Task: estimate the r2SCAN result for a PrTa3O9(10-2) slab (P2_1/m).
Answer: surface energy per unit area 0.89 J m-2

Q: What does r²SCAN+rVV10 give for a MgTiN2(10-14) slab (R-3m)?
A: The surface energy per unit area is 1.44 J m-2.

Task: estimate the r2SCAN result for a Hf3SiC(011) slab (Cmcm).
Answer: surface energy per unit area 2.21 J m-2

Task: estimate the r²SCAN+rVV10 result for a BiInTa2O8(10-1) slab (P-1).
Answer: surface energy per unit area 1.13 J m-2

Task: estimate the r2SCAN result for a FeB-type titanium monosilicide(211) slab (Pnma).
Answer: surface energy per unit area 1.85 J m-2

Task: estimate the r2SCAN result for the (100) surface of Ca2AlO4 (I4/mmm).
Answer: surface energy per unit area 1.05 J m-2

Task: estimate the r2SCAN result for the (001) face of rankinite (tricalcium disilicate).
Answer: surface energy per unit area 0.96 J m-2

Q: What does r²SCAN+rVV10 give for a C6O3N6(010) slab (P2_1)?
A: The surface energy per unit area is 0.16 J m-2.

Q: What does r2SCAN give for a LaBiO3(01-12) slab (R3c) (remark: may be polar)?
A: The surface energy per unit area is 0.72 J m-2.

Q: What does r2SCAN give for a Ta4NiAl(111) slab (P4/mcc) (treated as non-magnetic)?
A: The surface energy per unit area is 2.79 J m-2.

Task: estimate the r2SCAN result for a Tl2PdSe2(130) slab (Pbam).
Answer: surface energy per unit area 0.29 J m-2

Q: What does r2SCAN give for a Cd6In(112) slab (P4/mmm)?
A: The surface energy per unit area is 0.41 J m-2.

Task: estimate the r2SCAN result for a Ti2Pt(311) slab (Fd-3m).
Answer: surface energy per unit area 2.27 J m-2

Task: estimate the r2SCAN result for the (211) surface of Rb2HgSnSe4 (I-42m).
Answer: surface energy per unit area 0.32 J m-2

Task: estimate the r2SCAN result for a Na6SnBr8(110) slab (Fm-3m).
Answer: surface energy per unit area 0.21 J m-2

Task: estimate the r2SCAN result for the (100) face of La3Ga5O12 (lanthanum gallium garnet) (Ia-3d) (remark: may be polar).
Answer: surface energy per unit area 1.74 J m-2

Task: estimate the r2SCAN result for the (10-12) surface of Zr2CS MAX phase (P63/mmc).
Answer: surface energy per unit area 2.04 J m-2

Q: What does r2SCAN give for the (10-10) face of TlSb (thallium antimonide) (P6_3mc)?
A: The surface energy per unit area is 0.23 J m-2.

Task: estimate the r²SCAN+rVV10 result for the (001) surface of Ba3PbCl4F4 (P4mm).
Answer: surface energy per unit area 0.32 J m-2

Task: estimate the r2SCAN result for an Ac2MnO5(001) slab (Pnma).
Answer: surface energy per unit area 0.77 J m-2

Task: estimate the r2SCAN result for a Sc3Mg2Pd3(11-22) slab (P6_3/mcm).
Answer: surface energy per unit area 1.26 J m-2

Q: What does r²SCAN+rVV10 give for the (210) surface of Cs2HgTe (Fm-3m) (remark: perhaps lowered by a distortion)?
A: The surface energy per unit area is 0.31 J m-2.

Q: What does r2SCAN give for a SrCdBi2(118) slab (I4/mmm)?
A: The surface energy per unit area is 0.50 J m-2.

Task: estimate the r2SCAN result for a La4Sn2O(112) slab (I4/mmm).
Answer: surface energy per unit area 0.72 J m-2

Q: What does r2SCAN give for a PbZrO4(010) slab (P2_12_12)?
A: The surface energy per unit area is 1.26 J m-2.

Q: What does r2SCAN give for a ScTaRu2(111) slab (Fm-3m)?
A: The surface energy per unit area is 2.79 J m-2.

Q: What does r2SCAN give for a SrCaSn(001) slab (Pnma)?
A: The surface energy per unit area is 0.67 J m-2.

Task: estimate the r2SCAN result for the (110) surface of Os3Si7 (Im-3m).
Answer: surface energy per unit area 1.61 J m-2

Task: estimate the r²SCAN+rVV10 result for a BeGeAsP(221) slab (Cc).
Answer: surface energy per unit area 1.23 J m-2

Task: estimate the r2SCAN result for a Sr3Ir(CN)3(21-30) slab (P6_3/m).
Answer: surface energy per unit area 0.63 J m-2

Q: What does r2SCAN give for a BaPdIn6(102) slab (P4/mmm)?
A: The surface energy per unit area is 0.63 J m-2.

Task: estimate the r2SCAN result for a MnCu4In(11-21) slab (P6_3mc).
Answer: surface energy per unit area 1.54 J m-2